- amorphous InGaZnO4, 11 O atoms (those within 4 Å of the defect) at an O vacancy (charge +2; the missing O was bonded to 3 In and 1 Ga; nearest metals In at 2.2 Å, Ga at 2.4 Å, In at 2.4 Å, In at 2.6 Å and Ga at 3.4 Å): r2SCAN meta-GGA (remark: not checked against measurements; a learned potential made the glass; without the cell's charged background, about 0.2 eV higher per unit of positive charge) mean O 1s ΔBE (initial state, same atoms, defective minus defect-free) 0.16 eV